Computed values

HISS predicts that HfV₂SnS₈ (P2/m) (constrained to the TiV₂SnS₈ lattice) has a net magnetization of 0.17 Bohr magnetons per atom.
PBEsol+SOC predicts that γ-MnS (1.5 GPa) (remark: not the ground state) has a net magnetization of 2.40 Bohr magnetons per atom.
HSE06 gives CrS₂ (Fd-3m) a net magnetization of 0.78 Bohr magnetons per atom.
PBEsol predicts that Mn₂V₃GaS₈ (R-3m) (remark: not the ground state) has a net magnetization of 1.09 Bohr magnetons per atom.
HSEsol predicts that Ir₃Co₄ (R3m) (uniaxially strained by -1% along [1-100]) has a net magnetization of 1.21 Bohr magnetons per atom.
r2SCAN predicts that Co₂Pt₄AuCu (P4mm) has a net magnetization of 0.66 Bohr magnetons per atom.
HSE06 predicts that USbBi (P4/nmm) (+2.4% biaxial strain in the (001) plane) has a net magnetization of 0.00 Bohr magnetons per atom.
rVV10 gives C₁₄H₂₆NiO₆ (P-1) a net magnetization of 0.04 Bohr magnetons per atom.